Compound, Symmetry, Theory, Remark, Result
AuRu2Nb3, P4/mmm, r2SCAN, -, C_abs/V of a small sphere in water (400–700 nm) 9.5 μm²/μm³; C_abs/V of a small sphere in water (700–1350 nm) 3.5 μm²/μm³
B2 TlY, -, r2SCAN, "metallic, and in good metals electrons carry most of the heat", electronic thermal conductivity LσT at 300 K (Wiedemann–Franz) 21 W/(m·K); K/G 2.92; longitudinal speed of sound 3.13 km/s; transverse acoustic velocity 1.52 km/s; mean acoustic wave velocity 1.71 km/s; Debye temperature TD 169 K; glass limit of κ_lat 0.38 W/(m·K)
Ru6Mo2B, Fm-3m, r2SCAN, -, lightness in the CIE L*a*b* color space 86; CIELAB a* 2; b* 2; C* 3
CaYAg2, P4/mmm, r2SCAN, -, average Ca Bader charge 1.34 e; average Y Bader charge 1.60 e; average Ag Bader charge -1.47 e
UCrInO6, P-31c, r2SCAN+U, -, basal-plane hole effective mass 5.4 m_0; hole effective mass along c 4.5 m_0
C12H26S2, P-1, r2SCAN+rVV10, -, hole effective mass at 14° from the b axis 3.2 m_0; effective mass of holes at 14° to the bc-plane normal 4.7 m_0
Na2SrMgP2O8, C2/c, r2SCAN, -, elastic constant C44 57.4 GPa; elastic constant C55 54.4 GPa; elastic constant C66 62.5 GPa; elastic constant C15 -7.9 GPa; elastic constant C25 1.2 GPa; elastic constant C35 -5.9 GPa
Ag2GeTe3, Imm2, r2SCAN+rVV10, -, average volume per atom 30.8 Å^3/atom